Calculated properties

When the (10-11) surface of Ge3Se5 in P-3m1, trigonal is calculated with PBEsol, the γ_surf is 0.30 J/m2.

We ran r2SCAN on the (2-1-11) surface of Sc6Ta3C8 in P-31m, trigonal and found that its E_vac − E_F is 2.96 eV.

When ScAl3O6 in R3, rhombohedral is calculated with HSE06, the calculated band gap is 7.15 eV.

When BePtBr6 in P-1, triclinic is calculated with r2SCAN, the E_f is -0.63 eV per atom.